First-principles data

[r²SCAN] Hf2 O6 Ti1 (P4₂/mnm), v_Ti× center, Ti-rich: formation energy = 15.75 eV
[r2SCAN with HSE06 band edges] half-Heusler DyPtSb, Ge_Sb center, in the growth that favours it most: formation energy with Fermi level at valence band top (charge 0) = 0.49 eV, formation energy with Fermi level at valence band top (charge -1) = 0.51 eV